| Crystal | Space group | Method | Remark | Result |
|---|---|---|---|---|
| MnCo<sub>2</sub>Si<sub>2</sub> (manganese cobalt silicide) | #12 | r2SCAN | - | mass density 6.31 g/cm^3; E<sub>coh</sub> 4.64 eV per atom; electronic DOS g(E<sub>F</sub>) 0.591 per eV per atom |
| Be<sub>15</sub>Al<sub>4</sub>O<sub>21</sub> (beryllium aluminum oxide) | #157 | HSE06 | - | calculated VBM–CBM gap 7.43 eV |
| MnFeF<sub>5</sub> (manganese iron fluoride) | #14 | r²SCAN+U | - | heat of formation -2.76 eV per atom |
| Pt3C | P-3 | r2SCAN | the magnetic order is undecided | net magnetization 0.17 μ_B/atom |
| MoCo<sub>3</sub>Ni<sub>3</sub> intermetallic | #99 | r2SCAN | the magnetic order is undecided | net magnetization 0.79 μ_B/atom |
| SnMg<sub>3</sub>P<sub>2</sub>Se<sub>2</sub> | #26 | r²SCAN+rVV10 | - | mass density 3.37 g/cm^3; formation energy ΔE<sub>cp</sub> relative to the most competing phases 19 meV atom⁻¹; E<sub>coh</sub> 3.60 eV per atom |
| Pb<sub>3</sub>In<sub>4</sub>O<sub>12</sub> (lead indium oxide) | #146 | r2SCAN | - | r2SCAN-calculated ε<sub>inf</sub> 6.15 |
| In<sub>2</sub>SiS<sub>5</sub> | #7 | r²SCAN+rVV10 | - | mean atomic volume 24.6 Å³ per atom |